Crystal & Space group & Functional & Remark & net spin moment [Bohr magnetons per atom] \\
\hline
CaCdSb2 & P4/nmm & r2SCAN+rVV10 & - & 0.0 \\
příbramite (copper antimony diselenide) & Pnma, #62 & r2SCAN+rVV10 & - & 0.0 \\
cubic LiSnSb (lithium tin antimonide) & F$\bar{4}$3m, #216 & PBE & - & 0.0 \\
trigonal Ca$_3$Tl$_8$O$_4$ (calcium thallium oxide) & P$\bar{3}$m1, #164 & r²SCAN & - & 0.0 \\
CsLiAu2Cd & I-4m2 & r²SCAN & - & 0.0 \\
cubic Pa-Ru-Sn compound PaRuSn & F$\bar{4}$3m, #216 & r²SCAN & the magnetic order is undecided & 0.2 \\
trigonal Cu1 S1 Se1 Y1 & P3m1, #156 & r²SCAN & - & 0.0 \\
Li2PbBi & Fm-3m & r2SCAN+rVV10 & - & 0.0 \\
hexagonal BaHgO$_2$ (barium mercury oxide) & P6$_3$/mmc, #194 & HSE06 & - & 0.0 \\
tetragonal CaRhAlSi$_2$ (calcium rhodium aluminum silicide) & P4/nmm, #129 & r²SCAN & - & 0.0 \\
α-TiNBr & Pmmn & rev-vdW-DF2 & - & 0.0 \\
CaW2Al4 & I4/mmm & r²SCAN & - & 0.0 \\
monoclinic Na$_8$PdBi$_7$Sb$_2$ (sodium palladium bismuth antimonide) & Pm, #6 & r²SCAN & - & 0.0 \\
La3CuAl3Ge2 & P-62m & PBEsol & - & 0.0 \\
ScCoNiSi2 & I-4m2 & PBEsol & the magnetic order is undecided & 0.0 \\
monoclinic O6 Sb2 W1 & P2$_1$, #4 & r²SCAN & - & 0.0 \\
cubic Ba2 Ge1 O6 Po1 & Fm$\bar{3}$m, #225 & HSE06 & - & 0.0 \\
monoclinic NaAg$_2$BiCl$_6$ (sodium silver bismuth chloride) & C2/m, #12 & r2SCAN+rVV10 & - & 0.0 \\
orthorhombic Hg2 O12 S3 Zn2 & Cmcm, #63 & r2SCAN+rVV10 & - & 0.0 \\
orthorhombic Ba5 H2 I4 O2 & Ama2, #40 & r2SCAN+rVV10 & - & 0.0 \\
Sc2Mg6SnC & P3m1 & r²SCAN & - & 0.1 \\
hexagonal TiRh$_6$B$_4$ (titanium rhodium boride) & P$\bar{6}$m2, #187 & r²SCAN & the magnetic order is undecided & 0.0 \\
triclinic F2 Nb1 S2 & P$\bar{1}$, #2 & r2SCAN+D4 & - & 0.0 \\
PbReO4Cl & P3m1 & r²SCAN & - & 0.0 \\
tetragonal NaTa$_4$O$_6$ (sodium tantalum oxide) & P4/mmm, #123 & r2SCAN+rVV10 & - & 0.0 \\
monoclinic Li1 O5 Sb1 Si1 & Cc, #9 & r²SCAN & - & 0.0 \\
HfTaOs2 & Fm-3m & r²SCAN & - & 0.0 \\
rhombohedral I2 S1 Zr2 & R$\bar{3}$m, #166 & r2SCAN+rVV10 & - & 0.0 \\
K2TiGeSe4 & I-42m & r²SCAN & - & 0.0 \\
trigonal CaMg$_4$B (calcium magnesium boride) & P$\bar{3}$m1, #164 & PBEsol & - & 0.0 \\
tetragonal Cs-Rh-Pb-Bi compound Cs$_3$Rh$_6$Pb$_2$Bi$_4$ & I4/mmm, #139 & r²SCAN & - & 0.0 \\
monoclinic Cl3 Ga1 Te2 Zn2 & C2, #5 & r2SCAN+rVV10 & - & 0.0 \\